Task: estimate the r2SCAN+U result for Mn3SbO8 (space group P-421m).
Answer: magnetic moment per atom 0.8 μ_B/atom